Computed values

| crystal | space group | method | shear modulus [GPa] | Young's modulus [GPa] | measured |
|---|---|---|---|---|---|
| WRh₅ | Cmmm, no. 65 | r²SCAN | 161 | 407 | - |
| Li₂TlBr₅ | Cm, no. 8 | r2SCAN+rVV10 | 4 | 10 | - |
| Y₃Ni₂Ge₃ | Cmcm, no. 63 | r²SCAN | 67 | 164 | - |
| n = 2 Ruddlesden–Popper Sr₃Ti₂O₇ | - | r2SCAN+U | 93 | 232 | - |
| KZr₂Te₄ | R3̄m, no. 166 | r2SCAN+rVV10 | 22 | 55 | - |
| ZrTe₅ | Cmcm, no. 63 | r²SCAN | 10 | 24 | Young's modulus = 110 GPa (orthorhombic, single crystal, 298 K, approximate value, flexural, vibrating reed) |
| CaB₂C₆ | Cmmm, no. 65 | r²SCAN | 84 | 210 | - |
| InF₃ | R3̄c, no. 167 | r²SCAN | 22 | 49 | - |